Simulation summary

Q: What does one-shot HSE06 on r2SCAN+rVV10 orbitals and geometries give for a slab model of the orthorhombic Pca21 HfO2 (111) surface (free-standing, 6 cation layers) (polar axis c, with 1 × (OH⁻ added on the positive face and H⁺ added on the negative face) per 45 Å² cell) (remark: not checked against measurements; sensitive to the arrangement of H)?
A: The shift in bulk-based ionization potential from the bare-slab value (averaged over both surfaces) is -0.63 eV.